Computed values

According to DFT-PBEsol, a sheet of Sn2Ge2Se5O3 has a work function of 5.3 eV.